First-principles data

formula & space group & case & method & remark & result \\
\hline
SrIr$_{2}$Si$_{2}$ & - & (100) slab, about 8 Å thick, orientation given in the ordered crystal's axes, with nickel in place of the outermost iridium & PBEsol & - & vacuum work function 3.83 eV \\
MgSc$_{2}$N & P6$_{3}$/mmc, no. 194 & (10-10) surface, d$_{slab}$ = 13.9 Å & BLYP & - & average DOS within approximately ±0.2 eV of the Fermi level 0.990 states/eV per atom \\
Mg$_{2}$NiAl$_{3}$ & P6$_{3}$/mmc, no. 194 & neutral vacancy on the Ni sublattice, vs. pure elements, 36 atoms/cell & r²SCAN+rVV10 & doubtful: it includes the strain energy of another functional's geometry & energy of formation 2.39 eV \\
Ti$_{7}$C$_{2}$N$_{5}$ & R-3m, no. 166 & - & PBEsol & - & second-order elastic constant C$_{33}$ 532.7 GPa; second-order elastic constant C$_{44}$ 222.7 GPa; Poisson's ratio from the Hill-averaged bulk and shear moduli 0.215 \\
In$_{3}$Ga$_{4}$P$_{4}$As$_{3}$ & R3m, no. 160 & neutral vacancy on the Ga sublattice (next to 1 As and 3 P), vs. pure elements, 42 atoms/cell & PBEsol & doubtful & energy of formation 3.89 eV \\
Mg$_{3}$RhAl$_{3}$Si$_{2}$ & P-62m, no. 189 & (10-10) surface, d$_{slab}$ = 11.6 Å & r2SCAN & - & vacuum work function 3.94 eV \\
Cs2Te3 & Immm & (100) surface, 4.4 Å film & HSEsol & - & electron affinity 2.20 eV \\
ZnInGe & P-1, no. 2 & - & PBEsol & - & average volume per atom 19.6 Å^3/atom \\
2H-CuAlO$_{2}$ & P6$_{3}$/mmc, no. 194 & Sc incorporated on the Cu sublattice, 1-in-8 replacement & mBEEF & doubtful: it includes the strain energy of another functional's geometry & substitution energy E$_{sub}$ -1.01 eV \\
CoPtZn$_{2}$ & Fm-3m, no. 225 & - & PBEsol+DMFT & - & largest long-lived d-shell local moment in the paramagnetic state 0.428 Bohr magnetons; maximum short-time (τ = 0) d-shell moment 1.406 Bohr magnetons; quasiparticle mass enhancement factor m*/m$_{b}$ 1.806 \\
KNO$_{2}$ & P2$_{1}$/c, no. 14 & (010) surface, d$_{slab}$ = 9.5 Å & PBEsol & - & computed VBM–CBM gap 2.19 eV \\
LiC$_{2}$HO$_{2}$ & P-1, no. 2 & (010) surface, d$_{slab}$ = 14.1 Å & r²SCAN+rVV10 & - & ionization energy 6.64 eV \\